Computed values

Within a fit to the RPA's screening (on r2SCAN's bands), Li₅TaO₅ (space group C2/m) is found to have an inverse range of the screening of 1.34 Å⁻¹. Mg2PN3 (space group Cmc21) was studied in a fit to the RPA's screening (on r2SCAN's bands), where its inverse range of the screening equals 1.40 Å⁻¹. Within a fit to the RPA's screening (on r2SCAN's bands), InSbTe₃ (space group R3m) is found to have an inverse range of the screening of 1.16 Å⁻¹. InAsSe (space group Pnma) was studied in a fit to the RPA's screening (on r2SCAN's bands), where its inverse range of the screening equals 1.17 Å⁻¹. RbZn4P3 (space group P4/mmm) was studied in a fit to the RPA's screening (on r2SCAN's bands), where its inverse range of the screening equals 1.22 Å⁻¹. Ca₂BN₂Cl (space group Pnma) was studied in a fit to the RPA's screening (on r2SCAN's bands), where its inverse range of the screening equals 1.33 Å⁻¹. Within a fit to the RPA's screening (on r2SCAN's bands), SiSe (space group Cmc21) is found to have an inverse range of the screening of 1.19 Å⁻¹. Ga₂SnGeSe₆ (space group Fdd2) was studied in a fit to the RPA's screening (on r2SCAN's bands), where its inverse range of the screening equals 1.17 Å⁻¹. Within a fit to the RPA's screening (on r2SCAN's bands), Be2Ge2As3P (space group C2) is found to have an inverse range of the screening of 1.24 Å⁻¹. Within a fit to the RPA's screening (on r2SCAN's bands), AgCd₂AlTe₄ (space group I4̄2m) is found to have an inverse range of the screening of 1.14 Å⁻¹. Ca₄MgO₅ (space group C2/m) was studied in a fit to the RPA's screening (on r2SCAN's bands), where its inverse range of the screening equals 1.44 Å⁻¹. Within a fit to the RPA's screening (on r2SCAN's bands), Zn₂In₂O₅ (space group R3m) is found to have an inverse range of the screening of 1.38 Å⁻¹. Within a fit to the RPA's screening (on r2SCAN's bands), Be₂Si₂As₃P (space group C2) is found to have an inverse range of the screening of 1.25 Å⁻¹. Within a fit to the RPA's screening (on r2SCAN's bands), orthorhombic LiInS₂ is found to have an inverse range of the screening of 1.19 Å⁻¹. pyrochlore Sc₂Ge₂O₇ was studied in a fit to the RPA's screening (on r2SCAN's bands), where its inverse range of the screening equals 1.48 Å⁻¹. Within a fit to the RPA's screening (on r2SCAN's bands), wadeite-type K₂HfSi₃O₉ is found to have an inverse range of the screening of 1.39 Å⁻¹. Within a fit to the RPA's screening (on r2SCAN's bands), anti-Ruddlesden-Popper Ca₄Sb₂O (space group I4/mmm) is found to have an inverse range of the screening of 1.20 Å⁻¹. BaIn₂P₂ (space group P2₁/m) was studied in a fit to the RPA's screening (on r2SCAN's bands), where its inverse range of the screening equals 1.19 Å⁻¹. Within a fit to the RPA's screening (on r2SCAN's bands), ZnAlAsSe (space group Pmm2) is found to have an inverse range of the screening of 1.20 Å⁻¹. KCdGeAs₂ (space group P1̄) was studied in a fit to the RPA's screening (on r2SCAN's bands), where its inverse range of the screening equals 1.17 Å⁻¹. Within a fit to the RPA's screening (on r2SCAN's bands), Mg₂TeO₅ (space group Cmcm) is found to have an inverse range of the screening of 1.37 Å⁻¹. Within a fit to the RPA's screening (on r2SCAN's bands), K₂NaInSb₂ (space group Cmce) is found to have an inverse range of the screening of 1.06 Å⁻¹. Al₂SnO₅ (space group Cmcm) was studied in a fit to the RPA's screening (on r2SCAN's bands), where its inverse range of the screening equals 1.42 Å⁻¹.